A C atom (bonded to N and 2 C; C-N 1.38 Å, C-C 1.40 Å) of intact adsorbed benzotriazole on dried amorphous SiO2, with strained, exposed Si and 1.4 free OH per nm² (coverage 0.69 per nm²) was studied in r2SCAN+rVV10 (remark: one small patch, and a learned potential made the glass; the surface is metastable, as it has a lower form), where its vertical distance above the highest heavy atom of the adsorbate-free surface equals 0.9 Å.

An N atom (in C2H6N; bonded to 2 C, and to Si of the surface; N-C 1.46 Å, N-surface Si 1.71 Å) of reacted Sn(NMe2)4 (split into C4H12Cl2N2Sn (with Cl2 from the slab, with no bond to the surface) and 2 × C2H6N (on Si)) on dimerized Si(100) (2×1) with a monolayer of Cl, one on each dimer atom (adsorbate coverage of 0.85 per nm²) was studied in r2SCAN+rVV10 (remark: other products may be lower), where its vertical distance above the highest heavy atom of the adsorbate-free surface equals -0.2 Å.